Simulation summary

With AM05, we obtain for a neutral yttrium vacancy defect in yttrium nitride (YN) (P63/mmc) (in the nitrogen-rich limit, using a cell of 48 atoms) (remark: doubtful: it includes the strain energy of another functional's geometry) an E_form of 5.5 eV.
With DFT (LDA), we obtain for a neutral zinc vacancy defect in CdZnS2 (R3m) (pure-element reservoirs, 28-atom supercell) an E_form of 4.0 eV.
Calculations on a neutral scandium antisite on the yttrium site in YSc2InN4 (P2/m) (pure-element reservoirs, 32-atom supercell) with DFT-PBE (remark: doubtful: it includes the strain energy of another functional's geometry) yield an E_form of -0.6 eV.
With DFT-PBEsol, we obtain for a neutral Ge vacancy (site 1 of 3) in SnGe3Si2N8 (Pm) (28-atom cell, from the pure elements) (remark: doubtful: it includes the strain energy of another functional's geometry) an E_form of 8.6 eV.
Calculations on a neutral sulfur vacancy defect (site 3 of 4) in zinc sulfide (ZnS) (R3m) (in the zinc-rich limit, using a cell of 32 atoms) with DFT-PBEsol yield an E_form of 2.1 eV.
With DFT-PBEsol, we obtain for a neutral tellurium vacancy defect (site 1 of 5) in Hg4ZnTe5 (Cm) (pure-element reservoirs, 30-atom supercell) (remark: doubtful) an E_form of 1.5 eV.
Calculations on a neutral phosphorus vacancy defect in molybdenum phosphide (MoP) (P3m1) (P-rich chemical potentials, 36 atoms per supercell, biaxial ε∥ = +1.2% in (0001)) with DFT-PBEsol yield an E_form of 3.5 eV.
With DFT (r2SCAN), we obtain for a neutral Si-on-Ge antisite (site 1 of 2) in Ge2SiN4 (P21/m) (28-atom cell, from the pure elements) an E_form of -2.5 eV.
With PET-OMat-S (machine-learned potential), we obtain for neutral boron at an interstitial site in ZrTi4N5 (R-3m) (pure-element reservoirs, 40-atom supercell) an E_form of 4.6 eV.
Calculations on a neutral tin antisite on the iodine site in cesium tin(IV) iodide double perovskite (pure-element reservoirs, 36-atom supercell) with DFT-PBEsol yield an E_form of 0.7 eV.
Calculations on a neutral indium antisite on the aluminum site (site 1 of 2) in ScInAl2N4 (P2/m) (pure-element reservoirs, 32-atom supercell) with DFT-PBE yield an E_form of 3.8 eV.
With DFT (LDA), we obtain for a neutral indium vacancy defect (next to 1 As and 3 P) in In2PAs (R3m) (pure-element reservoirs, 28-atom supercell) (remark: doubtful: it includes the strain energy of another functional's geometry) an E_form of 4.5 eV.